DFT results

According to LDA on r²SCAN+rVV10 geometries, a shorted capacitor of polar (Pca21) Hf0.5Zr0.5O2 (111) between Ru(0001) electrodes (6 cation planes thick, ordered alloy, hcp Ru strained to fit the film, abrupt single-domain model, polarization counted from cubic fluorite, with V in place of all the outermost cations and 1/2 O added for each outermost cation at its top interface, polarized away from the top interface) (remark: the same calculation in HSE06 missed its lab check; sensitive to spin) has a Φ_n (P pointing away from the interface) of 1.77 eV, an n-type Schottky barrier with polarisation pointing towards the interface of 1.73 eV, an E_F − E_V at the interface that the polarisation points away from of 2.15 eV and a Φ_p (P pointing toward the interface) of 2.19 eV.

At the RPBE on r²SCAN+rVV10 geometries level, a short-circuited Fe(001)/PbTiO3(001)/Fe(001) capacitor with a tetragonal P4mm film (17 cation planes thick, ending in PbO, bcc Fe strained to fit the film, abrupt single-domain model) (remark: the same calculation in HSE06 missed its lab check; carriers spilled into the film in r2SCAN+rVV10, so barriers and fields reflect a pinned band edge, not the interface; electrons in the film probably pin an interface's barrier) shows a Φ_n (P pointing away from the interface) of 0.60 eV, an n-type Schottky barrier with polarisation pointing towards the interface of -0.07 eV, an E_F − E_V at the interface that the polarisation points away from of 1.15 eV and a Φ_p (P pointing toward the interface) of 1.82 eV.

At the LDA on r²SCAN+rVV10 geometries level, a wurtzite-type ZnO(0001) capacitor with N-terminated ZrN(111) electrodes at zero bias (8 cation planes thick, rock-salt ZrN strained to fit the film, abrupt single-domain model) (remark: the same calculation in HSE06 missed its lab check; carriers spilled into the film in r2SCAN+rVV10, so barriers and fields reflect a pinned band edge, not the interface) shows a Φ_n (P pointing away from the interface) of 0.95 eV, an n-type Schottky barrier with polarisation pointing towards the interface of -0.25 eV, an E_F − E_V at the interface that the polarisation points away from of -0.18 eV and a Φ_p (P pointing toward the interface) of 1.02 eV.

At the r²SCAN+rVV10 level, a polar orthorhombic Hf0.5Zr0.5O2(111) thin film (space group Pca2_1) with platinum (111) top and bottom electrodes shorted together (6 cation planes thick, ordered alloy, fcc Pt strained to fit the film, abrupt single-domain model, polarization counted from cubic fluorite, with 1/2 H added for each outermost cation at its top interface, polarized away from the top interface) (remark: the same calculation in HSE06 missed its lab check) shows a Φ_n (P pointing away from the interface) of 2.08 eV, an n-type Schottky barrier with polarisation pointing towards the interface of 2.33 eV, an E_F − E_V at the interface that the polarisation points away from of 2.50 eV and a Φ_p (P pointing toward the interface) of 2.25 eV.

At the r²SCAN+rVV10 level, a shorted capacitor of wurtzite Al0.67Sc0.33N (0001) between Pt(111) electrodes (8 cation planes thick, ordered alloy with zigzag chains of the rarer cation, fcc Pt strained to fit the film, abrupt single-domain model, with Ru in place of the metal of the electrode's first plane at its top interface, polarized away from the top interface) (remark: the same calculation in HSE06 missed its lab check; an electrode reconstructed) shows a Φ_n (P pointing away from the interface) of 1.62 eV, an n-type Schottky barrier with polarisation pointing towards the interface of 2.24 eV, an E_F − E_V at the interface that the polarisation points away from of 1.75 eV and a Φ_p (P pointing toward the interface) of 1.12 eV.

At the RPBE on r²SCAN+rVV10 geometries level, a shorted capacitor of wurtzite Al0.67Sc0.33N (0001) on Ti-ended TiN(111) and under W(110) (8 cation planes thick, ordered alloy with zigzag chains of the rarer cation, rock-salt TiN and bcc W strained to fit the film, abrupt single-domain model, polarized away from the top interface) (remark: the same calculation in HSE06 missed its lab check; the bottom electrode is strained by up to 5.6%) shows a Φ_n (P pointing away from the interface) of 0.91 eV, an n-type Schottky barrier with polarisation pointing towards the interface of 1.63 eV, an E_F − E_V at the interface that the polarisation points away from of 2.15 eV and a Φ_p (P pointing toward the interface) of 1.42 eV.

At the PBEsol on r²SCAN+rVV10 geometries level, a shorted capacitor of wurtzite Zn0.67Mg0.33O (0001) between C-ended TaC(111) electrodes (8 cation planes thick, ordered alloy with zigzag chains of the rarer cation, rock-salt TaC strained to fit the film, abrupt single-domain model) (remark: the same calculation in HSE06 missed its lab check; a band edge is near the Fermi level in r2SCAN+rVV10, so carriers may spill into the film) shows a Φ_n (P pointing away from the interface) of -0.98 eV, an n-type Schottky barrier with polarisation pointing towards the interface of 0.72 eV, an E_F − E_V at the interface that the polarisation points away from of 2.57 eV and a Φ_p (P pointing toward the interface) of 0.87 eV.

According to r²SCAN+rVV10, a shorted metal/AlN/metal structure ((0001)-oriented wurtzite film, Ru(0001) electrodes) (8 cation planes thick, hcp Ru strained to fit the film, abrupt single-domain model, with 1 N added for each outermost cation at its top interface, polarized away from the top interface) (remark: the same calculation in HSE06 missed its lab check) has a Φ_n (P pointing away from the interface) of 3.32 eV, an n-type Schottky barrier with polarisation pointing towards the interface of 3.21 eV, an E_F − E_V at the interface that the polarisation points away from of 1.60 eV and a Φ_p (P pointing toward the interface) of 1.71 eV.

At the PBEsol with a finer k-mesh on r²SCAN+rVV10 geometries level, a short-circuited Mo(110)/Hf0.5Zr0.5O2(001)/Mo(110) capacitor with a polar Pca2_1 film (8 cation planes thick, ordered alloy, bcc Mo strained to fit the film, abrupt single-domain model, polarization counted from cubic fluorite, with Mo in place of all the outermost cations and 1 O added for each outermost cation at its top interface, polarized toward the top interface) (remark: the same calculation in HSE06 missed its lab check) shows a Φ_n (P pointing away from the interface) of 1.40 eV, an n-type Schottky barrier with polarisation pointing towards the interface of 2.01 eV, an E_F − E_V at the interface that the polarisation points away from of 2.66 eV and a Φ_p (P pointing toward the interface) of 2.05 eV.

At the HSE06 band edges on the r²SCAN+rVV10 line-up level, a shorted capacitor of wurtzite AlN (0001) between Ti-ended TiN(111) electrodes (8 cation planes thick, rock-salt TiN strained to fit the film, abrupt single-domain model, with 1/3 N removed for each outermost cation at its top interface, polarized away from the top interface) (remark: this method missed its lab check) shows a Φ_n (P pointing away from the interface) of 1.30 eV, an n-type Schottky barrier with polarisation pointing towards the interface of 2.58 eV, an E_F − E_V at the interface that the polarisation points away from of 4.40 eV and a Φ_p (P pointing toward the interface) of 3.13 eV.

According to TASK on r²SCAN+rVV10 geometries, a zero-bias junction of FE Hf0.5Zr0.5O2(001) (Pca2_1) with Ti-terminated TiN(111) on both sides (8 cation planes thick, ordered alloy, rock-salt TiN strained to fit the film, abrupt single-domain model, polarization counted from cubic fluorite, with 1 O removed for each outermost cation at its top interface, polarized away from the top interface) (remark: the same calculation in HSE06 missed its lab check; the film became distorted at an interface) has an n-type Schottky barrier with polarisation pointing towards the interface of 0.56 eV.

According to PBEsol on r²SCAN+rVV10 geometries, a wurtzite-type Al0.67Sc0.33N(0001) capacitor with Ti-terminated TiN(111) electrodes at zero bias (8 cation planes thick, ordered alloy with zigzag chains of the rarer cation, rock-salt TiN strained to fit the film, abrupt single-domain model, with 1/3 H added for each outermost cation at its top interface, polarized away from the top interface) (remark: the same calculation in HSE06 missed its lab check; the electrode is strained by up to 5.6%) has a Φ_n (P pointing away from the interface) of 0.59 eV, an n-type Schottky barrier with polarisation pointing towards the interface of 1.52 eV, an E_F − E_V at the interface that the polarisation points away from of 2.35 eV and a Φ_p (P pointing toward the interface) of 1.42 eV.

According to TASK on r²SCAN+rVV10 geometries, a shorted capacitor of polar (Pca21) Hf0.5Zr0.5O2 (111) between Ir(111) electrodes (6 cation planes thick, ordered alloy, fcc Ir strained to fit the film, abrupt single-domain model, polarization counted from cubic fluorite, with 1/2 O removed and 1/2 N added for each outermost cation at its top interface, polarized toward the top interface) (remark: the same calculation in HSE06 missed its lab check) has a Φ_n (P pointing away from the interface) of 2.51 eV, an n-type Schottky barrier with polarisation pointing towards the interface of 2.11 eV, an E_F − E_V at the interface that the polarisation points away from of 2.80 eV and a Φ_p (P pointing toward the interface) of 3.20 eV.

According to HSE06 band edges on the r²SCAN+rVV10 line-up, FE Hf0.5Zr0.5O2(001) (Pca2_1) between Si-terminated CoSi2(001) plates with no voltage across them (8 cation planes thick, ordered alloy, fluorite-type CoSi2 strained to fit the film, abrupt single-domain model, polarization counted from cubic fluorite, with 1/2 F added for each outermost cation at its top interface, polarized toward the top interface) (remark: this method missed its lab check; the electrode is strained by up to 5.1%) has a Φ_n (P pointing away from the interface) of 1.96 eV, an n-type Schottky barrier with polarisation pointing towards the interface of 1.94 eV, an E_F − E_V at the interface that the polarisation points away from of 3.79 eV and a Φ_p (P pointing toward the interface) of 3.80 eV.

According to LDA on r²SCAN+rVV10 geometries, a shorted capacitor of polar (Pca21) Hf0.5Zr0.5O2 (001) between O-ended IrO2(100) electrodes (8 cation planes thick, ordered alloy, rutile IrO2 strained to fit the film, abrupt single-domain model, polarization counted from cubic fluorite, with 1/2 O added and 1/2 H added for each outermost cation at its top interface, polarized away from the top interface) (remark: the same calculation in HSE06 missed its lab check) has a Φ_n (P pointing away from the interface) of 3.26 eV, an n-type Schottky barrier with polarisation pointing towards the interface of 1.23 eV, an E_F − E_V at the interface that the polarisation points away from of 0.73 eV and a Φ_p (P pointing toward the interface) of 2.77 eV.

At the PBEsol with a finer k-mesh on r²SCAN+rVV10 geometries level, a short-circuited Ag(001)/PbZr0.5Ti0.5O3(001)/Ag(001) capacitor with a tetragonal P4mm film (16 cation planes thick, ending in (Zr,Ti)O2 below and PbO above, ordered alloy, fcc Ag strained to fit the film, single domain, polarized toward the top interface) (remark: the same calculation in HSE06 missed its lab check; sensitive to the k-mesh) shows a Φ_n (P pointing away from the interface) of 1.65 eV, an n-type Schottky barrier with polarisation pointing towards the interface of 1.00 eV, an E_F − E_V at the interface that the polarisation points away from of 0.75 eV and a Φ_p (P pointing toward the interface) of 1.40 eV.

According to r²SCAN+rVV10, a short-circuited Mo(110)/HfO2(001)/Mo(110) capacitor with a polar Pca2_1 film (8 cation planes thick, bcc Mo strained to fit the film, abrupt single-domain model, polarization counted from cubic fluorite, with 1/2 O added for each outermost cation at its top interface, polarized toward the top interface) (remark: the same calculation in HSE06 missed its lab check) has a Φ_n (P pointing away from the interface) of 1.84 eV, an n-type Schottky barrier with polarisation pointing towards the interface of 1.66 eV, an E_F − E_V at the interface that the polarisation points away from of 3.11 eV and a Φ_p (P pointing toward the interface) of 3.29 eV.

At the LDA on r²SCAN+rVV10 geometries level, a shorted metal/Al0.75Y0.25N/metal structure ((0001)-oriented wurtzite film, Co(0001) electrodes) (8 cation planes thick, ordered alloy with zigzag chains of the rarer cation, hcp Co strained to fit the film, abrupt single-domain model) (remark: the same calculation in HSE06 missed its lab check) shows a Φ_n (P pointing away from the interface) of 1.17 eV, an n-type Schottky barrier with polarisation pointing towards the interface of 1.41 eV, an E_F − E_V at the interface that the polarisation points away from of 1.61 eV and a Φ_p (P pointing toward the interface) of 1.37 eV.

According to LDA on r²SCAN+rVV10 geometries, a short-circuited Hf(0001)/ZrO2(001)/Hf(0001) capacitor with a polar Pca2_1 film (8 cation planes thick, hcp Hf strained to fit the film, abrupt single-domain model, polarization counted from cubic fluorite) (remark: the same calculation in HSE06 missed its lab check) has a Φ_n (P pointing away from the interface) of 0.55 eV, an n-type Schottky barrier with polarisation pointing towards the interface of 0.40 eV, an E_F − E_V at the interface that the polarisation points away from of 3.23 eV and a Φ_p (P pointing toward the interface) of 3.38 eV.

At the PBEsol with a finer k-mesh on r²SCAN+rVV10 geometries level, a zero-bias junction of FE Hf0.5Zr0.5O2(001) (Pca2_1) with Ta-terminated TaN(111) on both sides (8 cation planes thick, ordered alloy, rock-salt TaN strained to fit the film, abrupt single-domain model, polarization counted from cubic fluorite, with 1/2 O removed for each outermost cation at its top interface, polarized toward the top interface) (remark: the same calculation in HSE06 missed its lab check; an electrode reconstructed) shows a Φ_n (P pointing away from the interface) of 0.78 eV, an n-type Schottky barrier with polarisation pointing towards the interface of 0.47 eV, an E_F − E_V at the interface that the polarisation points away from of 3.25 eV and a Φ_p (P pointing toward the interface) of 3.56 eV.